HSE06 hybrid DFT gives Al substituting for Ga in perovskite YGaO3 (Pnma) (1 in 8) a ΔE_sub of -3.1 eV.

r2SCAN+rVV10 predicts that a (001)-oriented surface of orthorhombic cesium permanganate (Pnma, No. 62) (slab thickness = 4.0 Å) has an E_surf of 0.2 J m-2.